Calculations on the reaction O-H* + AlMe2(OiPr) → O-AlMe(OiPr)* + CH4 (AlMe2(OiPr) = isopropoxodimethylaluminium) at a full inhibitor layer of aniline (bound by aniline + OH* → C6H6N* + H2O; 4.5 per nm²), less one molecule per cell, on amorphous Al2O3 with 7.2 OH per nm² (1.11 nm² cell, gas at 10 Pa) with transition-state theory on rev-vdW-DF2//r2SCAN+rVV10 (remark: not checked against measurements; an unconfirmed saddle; one patch of a glass that a learned potential made; other bonds change too; the slab has a lower form; with estimated vibrations) yield an Arrhenius activation energy Ea with the adsorbed state as initial state, T = 250 °C of 0.56 eV, a log10 of the surface reaction rate constant relative to the adsorbed state, k in s⁻¹, T = 250 °C of 7.1, a decadic logarithm of the reverse reaction rate constant, k in s⁻¹, at 250 °C of 3.3 and a log10 of the probability of reaction per gas-surface collision at 250 °C of -8.8. With transition-state theory on HSE06-D3(BJ)//r2SCAN+rVV10, we obtain for the reaction N-H* + Ge2H6 → N-GeH3* + GeH4 on amorphous Si3N4 with 4.3 NH2 and 4.3 NH per nm² (1.16 nm² cell, gas at 10 Pa) (remark: r2SCAN+rVV10 missed its lab check on sticking probabilities; its edge-sharing tetrahedra may be unusually reactive; one patch of a glass that a learned potential made; the slab has a lower form) an Arrhenius activation energy Ea with the adsorbed state as initial state, T = 250 °C of 1.41 eV, a log10 of the surface reaction rate constant relative to the adsorbed state, k in s⁻¹, T = 250 °C of -1.3, a decadic logarithm of the reverse reaction rate constant, k in s⁻¹, at 250 °C of 0.1 and a log10 of the probability of reaction per gas-surface collision at 250 °C of -12.1. With transition-state theory on r2SCAN+rVV10, we obtain for the reaction [C8H18O3P]H* + HfCp(NMe2)3 → [C8H18O3P]Hf(C5H5)(NMe2)2* + HNMe2 (HfCp(NMe2)3 = (cyclopentadienyl)tris(dimethylamido)hafnium) at a full inhibitor layer of octylphosphonic acid (bound by OctPO3H2 → PC8H18O3* + ½ H2; 5.4 per nm²) on bare W(110) (1.48 nm² cell, gas at 10 Pa) (remark: not checked against measurements; from a constrained structure, not a true saddle; with estimated vibrations) an Arrhenius activation energy Ea with the adsorbed state as initial state, T = 250 °C of 9.34 eV, a log10 of the forward prefactor in s⁻¹ at 250 °C, with the adsorbed state as the initial state of 8.2, a log10 of the surface reaction rate constant relative to the adsorbed state, k in s⁻¹, T = 250 °C of -81.8 and a log10 of the probability of reaction per gas-surface collision at 250 °C of -96.5. With transition-state theory on rev-vdW-DF2//r2SCAN+rVV10, we obtain for the reaction [C4H10O3P]* + Ru(PhEt)(Et-chd) → [C4H10O3P]Ru(PhEt)* + Et-chd (Ru(PhEt)(Et-chd) = (1-ethyl-1,4-cyclohexadiene)(ethylbenzene)ruthenium) at a full inhibitor layer of butylphosphonic acid (bound by BuPO3H2 + OH* → PC4H10O3* + H2O; 3.4 per nm²), less one molecule per cell, on non-crystalline SiO2 with 4.1 surface OH groups per square nanometer (1.45 nm² surface unit cell, gas-phase pressure of 10 Pa) (remark: not checked against measurements; from a constrained structure, not a true saddle; one patch of a glass that a learned potential made; the constraint may raise the top; the products lie above the transition state; the slab has a lower form; with estimated vibrations) an Arrhenius activation energy Ea with the adsorbed state as initial state, T = 250 °C of 2.70 eV, a log10 of the surface reaction rate constant relative to the adsorbed state, k in s⁻¹, T = 250 °C of -13.0 and a log10 of the probability of reaction per gas-surface collision at 250 °C of -24.7. With transition-state theory on rev-vdW-DF2//r2SCAN+rVV10, we obtain for the reaction Ru(C6H6)(chd) → C12H13Ru* + H* (by C-H scission; Ru(C6H6)(chd) = (benzene)(1,3-cyclohexadiene)ruthenium) on bare (0001) face of ruthenium (1.01 nm² surface unit cell, gas-phase pressure of 10 Pa) (remark: this method missed its lab check on sticking probabilities; crowded by its periodic images; the adsorbed molecule has a nearly broken bond) an Arrhenius activation energy Ea with the adsorbed state as initial state, T = 250 °C of 0.72 eV and a log10 of the surface reaction rate constant relative to the adsorbed state, k in s⁻¹, T = 250 °C of 7.8. With transition-state theory on ωB97M-V//r2SCAN+rVV10, we obtain for the reaction O-H* + SiMe3(NHSiMe3) → O-SiMe3* + SiMe3(NH2) (SiMe3(NHSiMe3) = hexamethyldisilazane) on non-crystalline HfO2 with 6.7 surface OH groups per square nanometer (1.19 nm² surface unit cell, gas-phase pressure of 10 Pa) (remark: r2SCAN+rVV10 missed its lab check on sticking probabilities; a lower path may exist; one patch of a glass that a learned potential made) an Arrhenius activation energy Ea with the adsorbed state as initial state, T = 250 °C of 1.02 eV, a log10 of the surface reaction rate constant relative to the adsorbed state, k in s⁻¹, T = 250 °C of 1.7, a decadic logarithm of the reverse reaction rate constant, k in s⁻¹, at 250 °C of -2.5 and a log10 of the probability of reaction per gas-surface collision at 250 °C of -7.3. With transition-state theory on r2SCAN+rVV10, we obtain for the reaction acetone → C3H5O* + H* (by C-H scission, on the surface's metal atoms) on TiN(100) (clean surface) (1.16 nm² surface unit cell, gas-phase pressure of 10 Pa) (remark: this method missed its lab check on sticking probabilities) an Arrhenius activation energy Ea with the adsorbed state as initial state, T = 250 °C of 1.03 eV, a log10 of the forward prefactor in s⁻¹ at 250 °C, with the adsorbed state as the initial state of 14.2, a log10 of the surface reaction rate constant relative to the adsorbed state, k in s⁻¹, T = 250 °C of 4.3, a decadic logarithm of the reverse reaction rate constant, k in s⁻¹, at 250 °C of 3.3 and a log10 of the probability of reaction per gas-surface collision at 250 °C of -2.3. Calculations on the reaction O-H* + MoO2Cl2 → O-MoO2Cl* + HCl at a full inhibitor layer of aniline (bound by aniline + OH* → C6H6N* + H2O; 2.3 per nm²) on hydroxylated monoclinic ZrO2(-111), with 4.5 bridging OH per nm² (1.33 nm² cell, gas at 10 Pa) with transition-state theory on r2SCAN+rVV10 (remark: not checked against measurements; from a constrained structure, not a true saddle; the products lie above the transition state; with estimated vibrations) yield an Arrhenius activation energy Ea with the adsorbed state as initial state, T = 400 °C of 1.71 eV, a log10 of the forward prefactor in s⁻¹ at 400 °C, with the adsorbed state as the initial state of 13.2, a log10 of the surface reaction rate constant relative to the adsorbed state, k in s⁻¹, T = 400 °C of 0.4 and a log10 of the probability of reaction per gas-surface collision at 400 °C of -2.3.